Calculated properties

[LDA] InCu8 [I4/mmm], (100) slab, 3.9 Å thick film (remark: doubtful): work function Φ = 4.4 eV
[r2SCAN] Hf3Si2 [P4/mbm], (100) slab, 17.4 Å thick film: work function Φ = 3.9 eV
[SOGGA] AlPt2Co3, (110)-oriented film, ~8 Å slab cut parallel to the {110} planes of the tetragonal parent structure: work function Φ = 5.0 eV
[PBEsol] InPd6La2 [P-3m1], (10-11) slab, 3.9 Å thick film: work function Φ = 3.2 eV
[PBEsol] Zn5Au [P2_1/m], (010) slab, 16.0 Å thick film: work function Φ = 4.2 eV
[HISS] SnNi2Ti2 [P4_2/mnm], (100) slab, 13.5 Å thick film: work function Φ = 3.7 eV
[r2SCAN+D3(BJ)] ReMoS4 [Pmmn], 2D sheet, 2-layer-thick film: work function Φ = 4.5 eV
[v2-sregTM] ZnCuScMg [F-43m], (110) slab, 9.0 Å thick film: work function Φ = 3.8 eV
[r2SCAN+D3(BJ)-ATM] Ru2WTa3 [Imma], (001) slab, 20.1 Å thick film: work function Φ = 4.8 eV
[r2SCAN] V2Se3 [Cm], (010) slab, 5.2 Å thick film (remark: doubtful: the cells may be in different spin or electronic states, so their differences needn't come from the stated change): work function Φ = 4.9 eV
[HSE06] Hf6PtSe2 [P-62m], (10-10) surface, 19.2 Å film: work function Φ = 3.8 eV
[HISS] VNi2Zn [P4/mmm], (110) surface, 7.2 Å film: work function Φ = 4.4 eV
[r2SCAN] La4ZnAl2 [R-3m], (10-11) surface, 4.5 Å film: work function Φ = 2.5 eV
[r2SCAN+SOC] In4CuPd2 [R-3m], (10-11) slab, 3.6 Å thick film: work function Φ = 4.0 eV
[HSE06] In5ZnRh2 [P4_2/m], (001) slab, 3.6 Å thick film: work function Φ = 3.9 eV
[r2SCAN+rVV10] TaAu5 [C2/m], (100) surface, 11.9 Å film: work function Φ = 4.6 eV
[r2SCAN] Sn4Rh3 [R-3m], (10-11) slab, 10.5 Å thick film: work function Φ = 4.3 eV
[HSE06] Sc4PtCu2Al [R-3m], (11-20) surface, 4.6 Å film: work function Φ = 3.4 eV
[PBEsol] L12 Ni3Si, (311) slab, 6.3 Å thick film: work function Φ = 4.8 eV
[PBEsol] Mg8Bi [I4/mmm], (110) surface, 13.7 Å film: work function Φ = 3.8 eV
[BEEF-vdW] Ti2Co [I4/mmm], (101) surface, 11.3 Å film (remark: doubtful): work function Φ = 3.3 eV
[HISS] NbTaTi3 [C2/m], (110) slab, 9.6 Å thick film: work function Φ = 3.6 eV
[vdW-DF-C09] Ni2Rh7 [P-31m], (10-10) slab, 7.9 Å thick film: work function Φ = 4.5 eV
[HSE06] InSnSe3, neutral Sn vacancy in a sheet, 30-atom cell (remark: doubtful: the run may have ended in a false, metastable or unconverged electronic or spin state): work function Φ = 6.0 eV
[GAM] SnVO4 [I4_1md], (110) slab, 6.9 Å thick film: work function Φ = 5.3 eV
[r2SCAN+rVV10+SOC] PdHfSi [P-62m], (10-10) slab, 13.2 Å thick film: work function Φ = 4.3 eV
[GAM] RhIr5 [Amm2], (110) slab, 5.8 Å thick film: work function Φ = 4.9 eV
[TM] D022 Al3Nb, (100) slab, 3.8 Å thick film: work function Φ = 4.2 eV
[HSE06] IrRuSc2 [Fm-3m], (110) slab, 4.5 Å thick film (remark: doubtful): work function Φ = 4.2 eV
[rev-vdW-DF2] MoWTa [Fmm2], (100) slab, 4.8 Å thick film: work function Φ = 4.2 eV
[TASK] HfNiAs2 [Pnma], (001) slab, 6.5 Å thick film: work function Φ = 4.7 eV
[r2SCAN] ordered SrMg0.5Zn0.5, (110)-oriented film, thickness: approx. 14 Å, indexing: ordered cell, substitution: Ag for outermost Zn: work function Φ = 2.7 eV